Computed values

According to HSE06, Br at the Se position in rock-salt PbSe (1 in 16) (remark: doubtful: it includes the strain energy of another functional's geometry) has a substitutional energy of 0.29 eV.

According to HSE06, Mo substituting for Sc (site 1 of 3) in Sc4InBiO (space group P21/m) (1 in 16) (remark: doubtful: it includes the strain energy of another functional's geometry) has a substitutional energy of 2.36 eV.

At the SOGGA11 level, Au at the Hf position in OII-HfO$_{2}$ (1 in 8) shows a substitutional energy of 12.87 eV.

At the HSE06 level, Ta substituting for Hf in Hf2NbC3 (space group P-3m1) (1 in 8) (remark: doubtful: it includes the strain energy of another functional's geometry) shows a substitutional energy of 0.56 eV.

At the PET-OMat-S (machine-learned potential) level, Au at the Hg position in AgHg$_{2}$AlTe$_{4}$ (space group I$\bar{4}$2m, No. 121) (1 in 8) shows a substitutional energy of 0.37 eV.

At the WC level, Se substituting for P (next to 3 Al and 1 In) in InAl2P2Sb (space group Cm) (1 in 12) (remark: doubtful: it includes the strain energy of another functional's geometry) shows a substitutional energy of 0.41 eV.

According to AM05, Au at the Pt position in PtAg$_{3}$ (space group Pm$\bar{3}$m, No. 221) (1 in 8) has a substitutional energy of -0.41 eV.

According to HSE06, Hf at the Nb position in CrTa$_{2}$NbC$_{4}$ (space group R3m, No. 160) (1 in 4) (remark: doubtful: it includes the strain energy of another functional's geometry) has a substitutional energy of -0.81 eV.

According to PBEsol, Hf at the Y position (6-fold site) in Y$_{3}$InN$_{2}$ (space group P6$_{3}$/mmc, No. 194) (1 in 18) has a substitutional energy of 0.07 eV.

According to r2SCAN, Cu substituting for Fe in Be12Fe (space group I4/mmm) (1 in 4) has a substitutional energy of 0.65 eV.

At the SevenNet-l3i5+D3(BJ) (machine-learned potential) level, Ag at the Cd position in chalcopyrite CdSnP$_{2}$ (space group I$\bar{4}$2d, No. 122) (1 in 8) shows a substitutional energy of 0.88 eV.

According to r2SCAN+D3(BJ)-ATM, N at the O position (3-fold site) in Rb$_{2}$H$_{2}$SeO$_{2}$Cl$_{4}$ (space group Cmc2$_{1}$, No. 36) (1 in 8) (remark: doubtful: it includes the strain energy of another functional's geometry) has a substitutional energy of 4.87 eV.

According to SevenNet-l3i5 (machine-learned potential), Cd substituting for Al (next to 4 As) in Al4PAs3 (space group P-4m2) (1 in 16) has a substitutional energy of 0.91 eV.

According to r2SCAN+D3(BJ), Cd substituting for Zn in Ba2ZnO2Cl2 (space group C2/m) (1 in 6) has a substitutional energy of 0.73 eV.

At the HSE06 level, Ga at the Al position in ZrNiCuAl (space group F$\bar{4}$3m, No. 216) (1 in 8) shows a substitutional energy of 0.14 eV.

At the PET-OMat-S (machine-learned potential) level, Ag at the Ta position in cubic Laves phase TaCr$_{2}$ (1 in 8) shows a substitutional energy of 2.15 eV.

At the WC level, H at the O position in zircon-type ZrSiO$_{4}$ (1 in 24) (remark: doubtful: it includes the strain energy of another functional's geometry) shows a substitutional energy of 6.48 eV.

At the PBEsol level, Mo at the W position (next to 12 V and 2 W) in V$_{13}$W$_{3}$ (space group Amm2, No. 38) (1 in 6) shows a substitutional energy of -0.12 eV.

At the PBEsol level, Na at the Lu position in zircon-type LuVO$_{4}$ (space group I4$_{1}$/amd, No. 141) (1 in 6) shows a substitutional energy of 9.78 eV.

At the r2SCAN level, Ti substituting for W in SrWO4 (space group C2/c) (1 in 4) (remark: doubtful: two programs disagree under PBEsol) shows a substitutional energy of 3.05 eV.

According to r2SCAN, Si at the Sb position (site 1 of 3) in In$_{2}$Ga$_{3}$AlSb$_{6}$ (space group P$\bar{4}$m2, No. 115) (1 in 12) has a substitutional energy of 1.19 eV.

According to PET-OMat-S (machine-learned potential), Ba substituting for Sr in Sr2Pt3AgSb4 (space group C222) (1 in 6) has a substitutional energy of -0.15 eV.

At the r2SCAN+D3(BJ) level, Zr at the Ti position in Ti$_{2}$NbZn$_{3}$ (space group P4/mmm, No. 123) (1 in 8) (remark: doubtful: it includes the strain energy of another functional's geometry) shows a substitutional energy of 0.06 eV.

At the rev-vdW-DF2 level, P at the S position in ordered WS$_{0.5}$Te$_{1.5}$ (space group Pmn2$_{1}$, No. 31) (1 in 4) (remark: doubtful: it includes the strain energy of another functional's geometry) shows a substitutional energy of 1.42 eV.

According to MACE-MPA-0 (machine-learned potential), Bi at the Ta position in Ba$_{3}$Ta$_{4}$O$_{12}$ (space group Im$\bar{3}$m, No. 229) (1 in 8) has a substitutional energy of 4.05 eV.

At the PBEsol level, Ag at the K position (site 1 of 2) in K$_{2}$PbZrSe$_{4}$ (space group P2/m, No. 10) (1 in 8) shows a substitutional energy of 2.64 eV.

At the PBEsol level, Li at the Ag position in La$_{5}$AgSn$_{2}$ (space group I4/mmm, No. 139) (1 in 4) shows a substitutional energy of -0.05 eV.

According to r2SCAN+SOC, Hg at the Zn position (8-fold site) in Sr$_{2}$Ag$_{4}$Zn$_{3}$In (space group C222, No. 21) (1 in 9) (remark: doubtful: it includes the strain energy of another functional's geometry) has a substitutional energy of -0.37 eV.

At the PET-OMat-S (machine-learned potential) level, Pb at the Sn position in TlSnGaF$_{6}$ (space group P3, No. 143) (1 in 6) shows a substitutional energy of -0.36 eV.

At the PET-OMat-S (machine-learned potential) level, Te at the Br position in Rb$_{2}$SeBr$_{4}$ (space group I4/mmm, No. 139) (1 in 16) shows a substitutional energy of 1.64 eV.

At the PBEsol level, Pd at the Mg position in MgAl$_{2}$O$_{4}$ (space group I4$_{1}$/amd, No. 141) (1 in 4) shows a substitutional energy of 7.39 eV.

At the PBEsol level, In substituting for Mg in MgAlB4 (space group P6/mmm) (1 in 4) (remark: doubtful) shows a substitutional energy of 2.33 eV.